Computed values

At the r2SCAN meta-GGA level, cubic UCo4Sn [F-43m, no. 216] shows a density of states at the Fermi energy of 1.23 per eV per atom. At the r2SCAN meta-GGA level, ScHf3P4 [P2/c] shows a density of states at the Fermi energy of 0.35 per eV per atom. According to r2SCAN meta-GGA, tetragonal Nb6VPd [I4/mmm, no. 139] has a density of states at the Fermi energy of 0.87 per eV per atom. At the r2SCAN meta-GGA level, orthorhombic Y2ZnSi3 [Imm2, no. 44] shows a density of states at the Fermi energy of 0.18 per eV per atom. At the r2SCAN meta-GGA level, Cr4RuPd [F-43m] shows a density of states at the Fermi energy of 0.53 per eV per atom. At the r2SCAN meta-GGA level, MgInGa4 [F-43m] shows a density of states at the Fermi energy of 0.44 per eV per atom. According to r2SCAN meta-GGA, orthorhombic HfMoCr [Imma, no. 74] has a density of states at the Fermi energy of 0.56 per eV per atom. At the r2SCAN meta-GGA level, orthorhombic NbCoB3 [Cmcm, no. 63] shows a density of states at the Fermi energy of 0.26 per eV per atom. At the r2SCAN meta-GGA level, Ca4Ir8As7 [P21/m] shows a density of states at the Fermi energy of 0.42 per eV per atom. At the r2SCAN meta-GGA level, cubic ZrFeNiAl [F-43m, no. 216] shows a density of states at the Fermi energy of 0.54 per eV per atom. According to r2SCAN meta-GGA, Cr4SnSe8 [R-3m] has a density of states at the Fermi energy of 0.37 per eV per atom. At the r2SCAN meta-GGA level, tetragonal Pd6GaSe2 [I4mm, no. 107] shows a density of states at the Fermi energy of 0.44 per eV per atom.